First-principles data

Q: What does HSE12 give for Cu4Zn2SnGeSe8 (space group Amm2) (remark: doubtful: it includes the strain energy of another functional's geometry)?
A: The energy of mixing from Cu2ZnSnSe4 and Cu2ZnGeSe4 in the I-42m structure is 4.100 meV/atom.